Relaxed structures from a DFT study of an adlayer of Cp on Al/Cu-terminated θ-CuAl2(101)

They can include metastable forms and reference structures, such as a clean host or a free molecule. Learned potentials proposed many of the starting structures, and made any amorphous part.

A slab (Al48C15Cu24H15), relaxed in rev-vdW-DF2 with the first 30 atoms held:
102
Lattice="12.0884 0 0 -3.0221 11.6434 0 0 0 25" pbc="T T F"
Al 3.979 2.763 6
Al 10.023 2.763 6
Al 0.957 6.644 6
Al 7.001 6.644 6
Al -2.065 10.525 6
Al 3.979 10.525 6
Cu 0 1.254 6.348
Cu 6.044 1.254 6.348
Cu 3.022 5.135 6.348
Cu 9.066 5.135 6.348
Cu 0 9.016 6.348
Cu 6.044 9.016 6.348
Al 0.957 3.626 6.696
Al 7.001 3.626 6.696
Al 3.979 7.507 6.696
Al 10.023 7.507 6.696
Al 0.957 11.388 6.696
Al 7.001 11.388 6.696
Al 2.065 1.235 7.896
Al 8.11 1.235 7.896
Al -0.957 5.116 7.896
Al 5.088 5.116 7.896
Al 2.065 8.997 7.896
Al 8.11 8.997 7.896
Cu 3.022 3.607 8.244
Cu 9.066 3.607 8.244
Cu 0 7.488 8.244
Cu 6.044 7.488 8.244
Cu 3.022 11.369 8.244
Cu 9.066 11.369 8.244
Al 5.083 2.099 8.571
Al 11.123 2.09 8.571
Al 2.086 5.974 8.621
Al 8.068 5.955 8.611
Al -1.012 9.82 8.609
Al 5.045 9.838 8.594
Al 0.969 3.569 9.747
Al 0.929 11.37 9.665
Al 7 11.357 9.682
Al 7.012 3.565 9.768
Al 10.038 7.437 9.793
Al 4.007 7.495 9.79
Cu 9.062 2.042 10.071
Cu 2.988 2.06 10.093
Cu -0.023 5.903 10.126
Cu 6.011 5.902 10.241
Cu 2.964 9.825 10.214
Cu 9.022 9.804 10.231
Al 7.036 0.485 10.437
Al 0.913 0.532 10.481
Al 4.009 4.323 10.486
Al 10.044 4.332 10.475
Al 0.935 8.246 10.52
Al 7.017 8.223 10.546
Al 5.051 1.903 11.548
Al 2.006 5.833 11.594
Al 8.095 5.825 11.596
Al -0.981 9.835 11.595
Al 5.077 9.811 11.576
Al 11.035 1.987 11.681
Cu 9.084 0.437 11.936
Cu 2.986 0.49 11.935
Cu 0.024 4.261 12.027
Cu 6.06 4.174 12.107
Cu 9.141 8.149 12.103
Cu 3.011 8.201 12.061
Al 7.778 2.444 12.246
Al 1.638 2.499 12.328
Al -1.374 6.244 12.331
Al 4.637 6.344 12.285
Al 7.737 10.407 12.296
Al 1.649 10.454 12.257
H 4.144 3.863 14.075
C 4.973 4.558 14.209
C 8.797 8.722 14.346
C 2.619 8.777 14.276
C 4.816 6.009 14.376
H 2.258 7.76 14.43
H 4.84 8.608 14.409
C 3.958 9.238 14.388
C 1.765 9.942 14.36
C 7.926 9.879 14.389
H 8.466 7.694 14.47
H -1.085 8.55 14.527
C -1.964 9.191 14.482
C 3.949 10.645 14.524
C 2.62 11.083 14.526
H 5.3 0.467 14.639
C 6.288 4.229 14.58
H 0.712 9.909 14.635
C -1.987 10.602 14.599
C 8.771 11.031 14.562
H 4.825 11.288 14.578
H 11.445 0.416 14.653
H 6.678 3.22 14.685
H 3.867 6.417 14.734
H 6.871 9.844 14.663
H -1.122 11.259 14.677
C 6.083 6.481 14.896
C 6.964 5.421 14.986
H 6.306 7.508 15.176
H 8.002 5.468 15.314

A slab (Al48C15Cu24H15), relaxed in rev-vdW-DF2 with the first 30 atoms held:
102
Lattice="12.0884 0 0 -3.0221 11.6434 0 0 0 25" pbc="T T F"
Al 3.979 2.763 6
Al 10.023 2.763 6
Al 0.957 6.644 6
Al 7.001 6.644 6
Al -2.065 10.525 6
Al 3.979 10.525 6
Cu 0 1.254 6.348
Cu 6.044 1.254 6.348
Cu 3.022 5.135 6.348
Cu 9.066 5.135 6.348
Cu 0 9.016 6.348
Cu 6.044 9.016 6.348
Al 0.957 3.626 6.696
Al 7.001 3.626 6.696
Al 3.979 7.507 6.696
Al 10.023 7.507 6.696
Al 0.957 11.388 6.696
Al 7.001 11.388 6.696
Al 2.065 1.235 7.896
Al 8.11 1.235 7.896
Al -0.957 5.116 7.896
Al 5.088 5.116 7.896
Al 2.065 8.997 7.896
Al 8.11 8.997 7.896
Cu 3.022 3.607 8.244
Cu 9.066 3.607 8.244
Cu 0 7.488 8.244
Cu 6.044 7.488 8.244
Cu 3.022 11.369 8.244
Cu 9.066 11.369 8.244
Al 5.047 2.059 8.625
Al 11.11 2.082 8.639
Al 2.015 5.96 8.581
Al 8.094 5.964 8.596
Al 5.09 9.846 8.582
Al -0.966 9.862 8.574
Al 6.993 3.594 9.699
Al 3.989 7.443 9.719
Al 10.011 7.493 9.685
Al 0.966 3.619 9.751
Al 0.968 11.316 9.781
Al 7.007 11.343 9.793
Cu 6.01 5.934 10.102
Cu 3.024 9.79 10.097
Cu 9.031 9.811 10.096
Cu 2.991 2.015 10.224
Cu 9.019 2.041 10.237
Cu -0.05 5.948 10.205
Al 6.995 8.258 10.434
Al 0.977 0.443 10.51
Al 7.003 0.475 10.534
Al 3.95 4.383 10.498
Al 9.999 4.391 10.517
Al 0.998 8.232 10.456
Al 5.071 2.033 11.61
Al 11.116 2.003 11.602
Al 2.041 5.917 11.607
Al -1.012 9.656 11.562
Al 5.052 9.718 11.597
Al 8.015 5.899 11.657
Cu 9.011 8.19 11.943
Cu 6.013 4.351 11.953
Cu 3.094 8.172 11.996
Cu 3.026 0.299 12.111
Cu 9.074 0.384 12.13
Cu -0.003 4.34 12.053
Al 1.691 10.164 12.246
Al 1.714 2.585 12.251
Al 7.76 2.709 12.29
Al 4.722 6.418 12.323
Al -1.382 6.545 12.262
Al 7.686 10.181 12.295
H 7.178 0.226 14.152
H 1.102 0.258 14.168
C 1.999 0.874 14.235
C 7.992 0.942 14.272
C 2.005 2.34 14.324
C -0.235 5.015 14.3
C 7.828 2.39 14.388
H -0.542 3.98 14.438
C 1.073 5.548 14.425
C -1.156 6.133 14.367
C 3.295 0.426 14.542
H 1.995 4.975 14.455
C -0.365 7.318 14.541
C 9.324 0.643 14.615
H 6.877 2.861 14.64
H 9.878 6.054 14.635
C 0.985 6.951 14.557
H 1.831 7.632 14.631
H -0.766 8.325 14.643
C 3.35 2.708 14.721
H 1.136 2.868 14.721
H 0.557 11.032 14.695
H 6.709 11.287 14.738
C 4.116 1.563 14.831
C 9.093 2.908 14.839
H 3.707 3.725 14.876
C 9.993 1.858 14.954
H 5.168 1.514 15.103
H 9.286 3.956 15.054
H 11.033 1.924 15.27

A slab (Al48C15Cu24H15), relaxed in rev-vdW-DF2 with the first 30 atoms held:
102
Lattice="12.0884 0 0 -3.0221 11.6434 0 0 0 25" pbc="T T F"
Al 3.979 2.763 6
Al 10.023 2.763 6
Al 0.957 6.644 6
Al 7.001 6.644 6
Al -2.065 10.525 6
Al 3.979 10.525 6
Cu 0 1.254 6.348
Cu 6.044 1.254 6.348
Cu 3.022 5.135 6.348
Cu 9.066 5.135 6.348
Cu 0 9.016 6.348
Cu 6.044 9.016 6.348
Al 0.957 3.626 6.696
Al 7.001 3.626 6.696
Al 3.979 7.507 6.696
Al 10.023 7.507 6.696
Al 0.957 11.388 6.696
Al 7.001 11.388 6.696
Al 2.065 1.235 7.896
Al 8.11 1.235 7.896
Al -0.957 5.116 7.896
Al 5.088 5.116 7.896
Al 2.065 8.997 7.896
Al 8.11 8.997 7.896
Cu 3.022 3.607 8.244
Cu 9.066 3.607 8.244
Cu 0 7.488 8.244
Cu 6.044 7.488 8.244
Cu 3.022 11.369 8.244
Cu 9.066 11.369 8.244
Al 5.083 2.084 8.571
Al 11.13 2.098 8.575
Al 2.026 5.958 8.592
Al 8.13 5.982 8.615
Al -0.994 9.84 8.598
Al 5.032 9.819 8.615
Al 7.013 3.564 9.742
Al 0.959 11.356 9.681
Al 6.975 11.368 9.671
Al 0.972 3.563 9.769
Al 3.988 7.435 9.797
Al 10.056 7.496 9.803
Cu 3.02 2.039 10.065
Cu 9.038 2.054 10.102
Cu 6.014 5.9 10.113
Cu -0.041 5.909 10.216
Cu 2.978 9.798 10.241
Cu 9.014 9.827 10.221
Al 0.981 0.51 10.457
Al 6.966 0.522 10.483
Al 4.021 4.317 10.461
Al 10.07 4.298 10.492
Al 6.976 8.254 10.515
Al 0.958 8.224 10.556
Al 2.074 5.824 11.528
Al 11.097 1.93 11.591
Al 8.009 5.816 11.572
Al -0.97 9.825 11.579
Al 5.072 9.832 11.611
Al 4.996 1.973 11.686
Cu 3.038 0.444 11.93
Cu 9.041 0.48 11.95
Cu 6.062 4.246 12.023
Cu 0.082 4.206 12.102
Cu 3.092 8.139 12.118
Cu 9.051 8.183 12.065
Al 1.808 2.498 12.28
Al 7.691 2.495 12.327
Al -1.525 6.236 12.268
Al 4.673 6.234 12.326
Al 1.688 10.411 12.295
Al 7.734 10.475 12.275
C -0.142 4.891 14.333
C -1.246 5.863 14.34
C 8.878 8.673 14.285
H 0.912 5.161 14.398
C 2.568 8.712 14.371
H -0.982 8.858 14.415
C -1.957 9.342 14.393
C 7.855 9.684 14.363
C 1.844 9.969 14.393
H 8.691 7.621 14.486
H 2.111 7.73 14.486
C 3.939 9.017 14.531
C -2.183 10.726 14.51
C 8.514 10.95 14.506
H -1.418 11.499 14.55
H 11.036 0.264 14.648
H 5.618 0.431 14.649
C -0.685 3.633 14.632
H 4.737 8.28 14.607
H 6.804 9.484 14.567
C 4.085 10.425 14.64
C 2.82 11.011 14.577
H -0.114 2.711 14.729
C 9.661 5.104 14.702
H -1.081 6.872 14.731
H 0.797 10.064 14.684
H 5.021 10.97 14.738
C 10.003 3.77 14.842
H 8.653 5.508 14.804
H 9.314 2.955 15.061

A slab (Al48C20Cu24H20), relaxed in rev-vdW-DF2 with the first 30 atoms held:
112
Lattice="12.0884 0 0 -3.0221 11.6434 0 0 0 25" pbc="T T F"
Al 3.979 2.763 6
Al 10.023 2.763 6
Al 0.957 6.644 6
Al 7.001 6.644 6
Al -2.065 10.525 6
Al 3.979 10.525 6
Cu 0 1.254 6.348
Cu 6.044 1.254 6.348
Cu 3.022 5.135 6.348
Cu 9.066 5.135 6.348
Cu 0 9.016 6.348
Cu 6.044 9.016 6.348
Al 0.957 3.626 6.696
Al 7.001 3.626 6.696
Al 3.979 7.507 6.696
Al 10.023 7.507 6.696
Al 0.957 11.388 6.696
Al 7.001 11.388 6.696
Al 2.065 1.235 7.896
Al 8.11 1.235 7.896
Al -0.957 5.116 7.896
Al 5.088 5.116 7.896
Al 2.065 8.997 7.896
Al 8.11 8.997 7.896
Cu 3.022 3.607 8.244
Cu 9.066 3.607 8.244
Cu 0 7.488 8.244
Cu 6.044 7.488 8.244
Cu 3.022 11.369 8.244
Cu 9.066 11.369 8.244
Al 5.089 2.091 8.573
Al 11.137 2.092 8.569
Al 2.052 5.974 8.607
Al 8.093 5.968 8.617
Al -1.007 9.831 8.601
Al 5.038 9.835 8.595
Al 0.942 11.364 9.669
Al 6.986 11.366 9.662
Al 0.972 3.563 9.771
Al 7.012 3.566 9.771
Al 3.997 7.488 9.789
Al 10.035 7.49 9.778
Cu 3.009 2.043 10.082
Cu 9.053 2.049 10.063
Cu -0.054 5.908 10.183
Cu 5.997 5.912 10.203
Cu 2.961 9.819 10.218
Cu 9.009 9.817 10.219
Al 0.969 0.498 10.438
Al 7.002 0.517 10.443
Al 4.043 4.283 10.502
Al 10.073 4.3 10.502
Al 6.975 8.246 10.538
Al 0.925 8.252 10.52
Al 2.03 5.84 11.487
Al 8.092 5.851 11.527
Al 5.038 1.927 11.614
Al 11.072 1.915 11.595
Al -0.987 9.817 11.605
Al 5.054 9.832 11.573
Cu 3.021 0.437 11.929
Cu 9.054 0.451 11.907
Cu 0.043 4.201 12.076
Cu 6.12 4.213 12.097
Cu 3.021 8.185 12.068
Cu 9.074 8.197 12.087
Al 1.685 2.404 12.293
Al 7.792 2.459 12.285
Al -1.425 6.319 12.276
Al 4.562 6.264 12.28
Al 1.674 10.426 12.287
Al 7.705 10.436 12.265
C -0.066 4.721 14.294
H 1.02 4.652 14.299
C 5.998 4.939 14.326
H 7.062 5.173 14.331
C -0.797 5.989 14.325
C 2.812 8.685 14.314
C 4.929 5.948 14.36
H 5.031 8.942 14.445
C 8.423 8.862 14.361
C 4.042 9.394 14.425
C 1.755 9.658 14.389
C 7.756 10.146 14.388
H -0.258 6.926 14.502
H 2.665 7.623 14.492
H 7.91 7.906 14.45
C -2.28 9.11 14.515
C 3.769 10.768 14.537
C 2.37 10.946 14.53
H 11.615 0.569 14.626
H -1.512 8.354 14.622
H 0.707 9.43 14.578
H 6.708 10.292 14.647
C -2.074 10.508 14.621
C 8.775 11.143 14.56
H 4.506 11.569 14.57
H 4.859 0.242 14.663
C -0.945 3.72 14.741
C 5.428 3.706 14.677
H 5.145 6.965 14.702
H -1.113 11.011 14.711
H 11.39 2.665 14.831
H 5.968 2.764 14.758
C 3.746 5.24 14.805
C 9.99 5.683 14.87
C 4.046 3.896 14.953
H 2.771 5.691 14.979
C 9.899 4.308 15.067
H 9.204 6.408 15.064
H 3.342 3.108 15.221
H 9.014 3.77 15.406

A slab (Al48C20Cu24H20), relaxed in rev-vdW-DF2 with the first 30 atoms held:
112
Lattice="12.0884 0 0 -3.0221 11.6434 0 0 0 25" pbc="T T F"
Al 3.979 2.763 6
Al 10.023 2.763 6
Al 0.957 6.644 6
Al 7.001 6.644 6
Al -2.065 10.525 6
Al 3.979 10.525 6
Cu 0 1.254 6.348
Cu 6.044 1.254 6.348
Cu 3.022 5.135 6.348
Cu 9.066 5.135 6.348
Cu 0 9.016 6.348
Cu 6.044 9.016 6.348
Al 0.957 3.626 6.696
Al 7.001 3.626 6.696
Al 3.979 7.507 6.696
Al 10.023 7.507 6.696
Al 0.957 11.388 6.696
Al 7.001 11.388 6.696
Al 2.065 1.235 7.896
Al 8.11 1.235 7.896
Al -0.957 5.116 7.896
Al 5.088 5.116 7.896
Al 2.065 8.997 7.896
Al 8.11 8.997 7.896
Cu 3.022 3.607 8.244
Cu 9.066 3.607 8.244
Cu 0 7.488 8.244
Cu 6.044 7.488 8.244
Cu 3.022 11.369 8.244
Cu 9.066 11.369 8.244
Al 5.067 2.079 8.638
Al 11.111 2.079 8.638
Al 2.011 5.951 8.59
Al 8.055 5.952 8.589
Al -0.963 9.857 8.568
Al 5.081 9.858 8.568
Al 3.958 7.484 9.661
Al 10.002 7.484 9.662
Al 0.969 3.61 9.769
Al 7.013 3.611 9.769
Al 0.96 11.332 9.768
Al 7.004 11.332 9.769
Cu 2.998 9.811 10.069
Cu 9.042 9.81 10.069
Cu 2.971 2.022 10.228
Cu 9.015 2.022 10.229
Cu -0.063 5.943 10.208
Cu 5.981 5.943 10.207
Al 0.964 8.26 10.43
Al 7.008 8.26 10.43
Al 0.97 0.439 10.499
Al 7.014 0.439 10.499
Al 3.956 4.368 10.522
Al 10.001 4.367 10.522
Al 5.047 1.969 11.595
Al 11.092 1.968 11.595
Al 2.031 5.942 11.579
Al 8.075 5.942 11.579
Al -1.016 9.671 11.569
Al 5.029 9.672 11.57
Cu 3.008 8.215 11.919
Cu 9.052 8.214 11.92
Cu 3.017 0.311 12.104
Cu 9.062 0.311 12.105
Cu -0.005 4.324 12.053
Cu 6.038 4.325 12.053
Al 1.647 2.504 12.288
Al 7.688 2.503 12.287
Al -1.37 6.549 12.267
Al 4.675 6.551 12.267
Al 1.676 10.193 12.252
Al 7.721 10.193 12.252
H 1.083 0.041 14.048
H 7.132 0.04 14.053
C 1.922 0.717 14.216
C 7.969 0.72 14.218
C -0.348 4.933 14.289
C 5.69 4.937 14.289
C 1.797 2.17 14.389
C 7.838 2.173 14.388
H -0.678 3.903 14.413
H 5.356 3.909 14.411
H 1.873 4.82 14.406
H 7.911 4.817 14.406
C 0.975 5.43 14.4
C 7.015 5.429 14.4
C -1.237 6.072 14.379
C 4.805 6.079 14.38
C 0.927 6.835 14.542
C 6.972 6.835 14.544
C -0.414 7.235 14.547
C 5.633 7.24 14.549
C 3.218 0.354 14.621
C 9.267 0.363 14.621
H 3.751 6.026 14.649
H 9.797 6.015 14.649
H 1.784 7.504 14.595
H 7.831 7.5 14.598
H 0.852 2.608 14.716
H 6.892 2.609 14.716
H -0.786 8.253 14.661
H 5.264 8.259 14.662
H 0.564 10.979 14.713
H 6.618 10.99 14.715
C 3.056 2.608 14.95
C 9.097 2.618 14.945
C 3.907 1.525 15.061
C 9.953 1.538 15.056
H 9.325 3.638 15.245
H 3.286 3.627 15.253
H 4.929 1.54 15.438
H 10.976 1.559 15.431

A slab (Al48C20Cu24H20), relaxed in rev-vdW-DF2 with the first 30 atoms held:
112
Lattice="12.0884 0 0 -3.0221 11.6434 0 0 0 25" pbc="T T F"
Al 3.979 2.763 6
Al 10.023 2.763 6
Al 0.957 6.644 6
Al 7.001 6.644 6
Al -2.065 10.525 6
Al 3.979 10.525 6
Cu 0 1.254 6.348
Cu 6.044 1.254 6.348
Cu 3.022 5.135 6.348
Cu 9.066 5.135 6.348
Cu 0 9.016 6.348
Cu 6.044 9.016 6.348
Al 0.957 3.626 6.696
Al 7.001 3.626 6.696
Al 3.979 7.507 6.696
Al 10.023 7.507 6.696
Al 0.957 11.388 6.696
Al 7.001 11.388 6.696
Al 2.065 1.235 7.896
Al 8.11 1.235 7.896
Al -0.957 5.116 7.896
Al 5.088 5.116 7.896
Al 2.065 8.997 7.896
Al 8.11 8.997 7.896
Cu 3.022 3.607 8.244
Cu 9.066 3.607 8.244
Cu 0 7.488 8.244
Cu 6.044 7.488 8.244
Cu 3.022 11.369 8.244
Cu 9.066 11.369 8.244
Al 5.087 2.09 8.572
Al 11.134 2.09 8.569
Al 2.049 5.972 8.609
Al 8.091 5.967 8.618
Al -1.008 9.829 8.602
Al 5.037 9.833 8.595
Al 0.941 11.362 9.668
Al 6.985 11.364 9.662
Al 0.969 3.56 9.77
Al 7.01 3.564 9.77
Al 3.995 7.486 9.79
Al 10.033 7.488 9.78
Cu 3.006 2.041 10.082
Cu 9.05 2.047 10.064
Cu -0.059 5.905 10.184
Cu 5.992 5.91 10.203
Cu 2.961 9.816 10.219
Cu 9.008 9.814 10.22
Al 0.97 0.494 10.438
Al 7.001 0.514 10.443
Al 4.037 4.281 10.5
Al 10.068 4.296 10.499
Al 0.924 8.25 10.52
Al 6.976 8.244 10.538
Al 2.02 5.832 11.494
Al 8.084 5.846 11.529
Al 5.036 1.923 11.611
Al 11.071 1.909 11.591
Al -0.985 9.815 11.605
Al 5.053 9.829 11.575
Cu 3.02 0.434 11.93
Cu 9.051 0.449 11.908
Cu 0.036 4.194 12.076
Cu 6.113 4.209 12.095
Cu 3.017 8.18 12.069
Cu 9.074 8.194 12.09
Al 1.683 2.402 12.292
Al 7.785 2.455 12.285
Al -1.44 6.302 12.277
Al 4.551 6.253 12.279
Al 1.683 10.433 12.288
Al 7.708 10.438 12.266
H 0.953 4.586 14.335
C -0.132 4.661 14.307
C 5.957 4.908 14.333
H 7.02 5.141 14.35
C -0.857 5.933 14.333
C 2.829 8.652 14.313
C 4.888 5.917 14.362
H 7.825 7.918 14.439
C 8.373 8.856 14.359
C 4.042 9.39 14.43
C 1.75 9.599 14.385
C 7.756 10.165 14.39
H -0.315 6.862 14.539
H 2.706 7.589 14.494
C -2.321 9.049 14.512
H 5.042 8.96 14.455
C 3.737 10.756 14.538
C 2.333 10.902 14.523
H 11.697 0.554 14.633
H -1.585 8.264 14.626
H 0.704 9.345 14.553
C -2.062 10.439 14.624
H 6.715 10.351 14.648
C 8.813 11.121 14.565
H 4.455 11.574 14.573
H 4.799 0.184 14.666
H 5.92 2.729 14.748
C 5.382 3.673 14.669
C 11.063 3.661 14.726
H 5.1 6.932 14.713
H -1.084 10.905 14.72
H 11.301 2.604 14.811
C 3.699 5.207 14.787
C 9.915 5.629 14.845
C 3.997 3.861 14.931
C 9.814 4.252 15.029
H 2.721 5.656 14.951
H 9.128 6.356 15.026
H 3.29 3.073 15.187
H 8.92 3.715 15.345

A slab (Al48C20Cu24H20), relaxed in rev-vdW-DF2 with the first 30 atoms held:
112
Lattice="12.0884 0 0 -3.0221 11.6434 0 0 0 25" pbc="T T F"
Al 3.979 2.763 6
Al 10.023 2.763 6
Al 0.957 6.644 6
Al 7.001 6.644 6
Al -2.065 10.525 6
Al 3.979 10.525 6
Cu 0 1.254 6.348
Cu 6.044 1.254 6.348
Cu 3.022 5.135 6.348
Cu 9.066 5.135 6.348
Cu 0 9.016 6.348
Cu 6.044 9.016 6.348
Al 0.957 3.626 6.696
Al 7.001 3.626 6.696
Al 3.979 7.507 6.696
Al 10.023 7.507 6.696
Al 0.957 11.388 6.696
Al 7.001 11.388 6.696
Al 2.065 1.235 7.896
Al 8.11 1.235 7.896
Al -0.957 5.116 7.896
Al 5.088 5.116 7.896
Al 2.065 8.997 7.896
Al 8.11 8.997 7.896
Cu 3.022 3.607 8.244
Cu 9.066 3.607 8.244
Cu 0 7.488 8.244
Cu 6.044 7.488 8.244
Cu 3.022 11.369 8.244
Cu 9.066 11.369 8.244
Al 5.037 2.067 8.601
Al 11.082 2.071 8.596
Al 2.068 5.971 8.568
Al 8.109 5.971 8.572
Al -0.975 9.849 8.619
Al 5.071 9.854 8.611
Al 0.942 3.601 9.661
Al 6.985 3.599 9.667
Al 3.991 7.442 9.769
Al 10.032 7.445 9.769
Al 0.969 11.369 9.782
Al 7.018 11.367 9.79
Cu -0.016 5.928 10.064
Cu 6.029 5.922 10.082
Cu 2.968 2.051 10.219
Cu 9.009 2.054 10.218
Cu 2.963 9.786 10.185
Cu 9.015 9.792 10.203
Al 3.995 4.374 10.438
Al 10.026 4.393 10.443
Al 0.933 0.484 10.54
Al 6.971 0.488 10.521
Al 1 8.178 10.498
Al 7.058 8.163 10.499
Al -0.984 9.728 11.532
Al 5.038 9.711 11.501
Al 5.066 2.054 11.607
Al 11.103 2.068 11.579
Al 2.006 5.79 11.587
Al 8.06 5.805 11.609
Cu -0.012 4.331 11.908
Cu 6.046 4.317 11.931
Cu 3.034 0.432 12.091
Cu 9.062 0.417 12.068
Cu 3.054 8.074 12.078
Cu 9.134 8.09 12.095
Al 1.677 2.688 12.262
Al 7.741 2.682 12.285
Al -1.28 6.338 12.283
Al 4.707 6.286 12.29
Al 7.572 10.133 12.276
Al 1.581 10.179 12.278
C 8.913 0.892 14.311
C 2.851 8.503 14.316
C 8.964 8.784 14.335
C 2.155 9.79 14.339
H 1.781 0.196 14.447
C 2.351 1.12 14.36
H 11.126 1.212 14.447
C 10.123 1.636 14.422
C 7.83 1.833 14.383
C 1.765 2.445 14.387
H 3.934 8.405 14.357
H -2.061 9.018 14.358
C 7.896 9.793 14.359
C 3.749 1.28 14.507
C 9.811 3.001 14.527
C 8.405 3.14 14.515
H 2.715 10.709 14.544
H 5.772 11.473 14.499
H 4.467 0.478 14.624
H 6.785 1.573 14.552
C 4.042 2.664 14.614
C 2.847 3.375 14.556
H 10.525 3.823 14.559
H 2.74 4.455 14.616
H 0.731 2.656 14.657
H 5.031 3.106 14.709
H 7.845 4.062 14.66
H 8.925 6.605 14.747
C 1.931 7.523 14.725
C 8.388 7.548 14.666
H 8.106 10.807 14.713
H 2.14 6.458 14.809
C 6.704 9.081 14.774
C 0.828 9.515 14.838
C 7.001 7.736 14.919
H 5.723 9.529 14.927
C 0.694 8.141 15.018
H 0.055 10.259 15.012
H 6.293 6.947 15.169
H -0.214 7.624 15.327

A slab (Al48C25Cu24H25), relaxed in rev-vdW-DF2 with the first 30 atoms held:
122
Lattice="12.0884 0 0 -3.0221 11.6434 0 0 0 25" pbc="T T F"
Al 3.979 2.763 6
Al 10.023 2.763 6
Al 0.957 6.644 6
Al 7.001 6.644 6
Al -2.065 10.525 6
Al 3.979 10.525 6
Cu 0 1.254 6.348
Cu 6.044 1.254 6.348
Cu 3.022 5.135 6.348
Cu 9.066 5.135 6.348
Cu 0 9.016 6.348
Cu 6.044 9.016 6.348
Al 0.957 3.626 6.696
Al 7.001 3.626 6.696
Al 3.979 7.507 6.696
Al 10.023 7.507 6.696
Al 0.957 11.388 6.696
Al 7.001 11.388 6.696
Al 2.065 1.235 7.896
Al 8.11 1.235 7.896
Al -0.957 5.116 7.896
Al 5.088 5.116 7.896
Al 2.065 8.997 7.896
Al 8.11 8.997 7.896
Cu 3.022 3.607 8.244
Cu 9.066 3.607 8.244
Cu 0 7.488 8.244
Cu 6.044 7.488 8.244
Cu 3.022 11.369 8.244
Cu 9.066 11.369 8.244
Al 5.028 2.065 8.59
Al 11.074 2.066 8.588
Al 2.075 5.971 8.596
Al 8.076 5.977 8.57
Al -0.979 9.85 8.585
Al 5.082 9.868 8.61
Al 6.988 3.608 9.627
Al 0.946 3.574 9.671
Al 4.005 7.494 9.714
Al 10.031 7.447 9.764
Al 0.963 11.38 9.769
Al 7.029 11.379 9.794
Cu -0.032 5.903 10.068
Cu 2.958 2.032 10.243
Cu 9.003 2.048 10.209
Cu 5.979 5.963 10.157
Cu 2.958 9.836 10.157
Cu 9.004 9.784 10.176
Al 10.037 4.347 10.43
Al 0.966 8.189 10.42
Al 0.927 0.477 10.52
Al 6.96 0.505 10.529
Al 3.946 4.358 10.476
Al 7.037 8.203 10.524
Al -0.983 9.73 11.439
Al 8.082 5.813 11.514
Al 5.055 9.765 11.518
Al 5.023 2.03 11.628
Al 11.103 2.037 11.597
Al 1.945 5.825 11.621
Cu -0.009 4.298 11.92
Cu 6.032 4.293 11.869
Cu 3.015 8.121 11.885
Cu 3.024 0.362 12.103
Cu 9.073 0.434 12.086
Cu 9.133 8.089 12.095
Al 7.699 2.641 12.247
Al 1.674 2.647 12.291
Al -1.38 6.237 12.287
Al 4.571 6.31 12.315
Al 1.529 10.103 12.275
Al 7.649 10.202 12.279
H 2.985 8.351 13.799
H 5.463 7.707 14.045
H -1.591 8.957 14.02
C 2.176 9.093 14.018
H 9.072 11.097 14.121
H 7.258 5.791 14.171
H 0.418 7.678 14.22
C 9.424 8.919 14.213
C 8.577 10.121 14.206
C 2.776 0.859 14.312
H 5 1.019 14.343
C 8.638 1.113 14.317
C 4.04 1.527 14.3
C 5.182 6.663 14.28
C 1.766 1.873 14.407
C 7.886 2.356 14.366
C 3.821 2.916 14.358
C 2.431 3.147 14.434
H 4.588 3.687 14.35
H 8.201 0.126 14.451
C 10.004 1.448 14.471
H 10.816 0.74 14.567
C 10.123 2.851 14.598
C 8.847 3.408 14.557
H 1.951 4.111 14.595
C 0.952 8.546 14.611
H -0.403 11.452 14.556
H 0.721 1.702 14.659
H 6.838 2.426 14.663
H 11.051 3.411 14.693
H 8.615 4.464 14.654
C 6.294 5.786 14.673
H 3.507 10.752 14.812
C 2.592 10.174 14.923
C 8.81 7.981 15.056
C 7.495 9.843 15.125
C 4.163 6.46 15.318
H 9.2 6.987 15.275
H 3.205 6.975 15.38
H 6.682 10.52 15.375
C 7.626 8.542 15.592
C 0.641 9.287 15.729
C 5.944 5.098 15.809
C 1.657 10.286 15.924
C 4.623 5.517 16.205
H 6.923 8.028 16.245
H 6.553 4.361 16.331
H -0.233 9.147 16.366
H 1.663 11.022 16.727
H 4.076 5.133 17.066
